DFT results

Formula  Symmetry  Method  Remark  Highest Γ-point phonon frequency [1/cm]  lab value
zinc-blende AlP  F-43m  DFT (PBEsol)  without LO-TO splitting  435  zone-centre TO phonon = 54.5 meV (zincblende)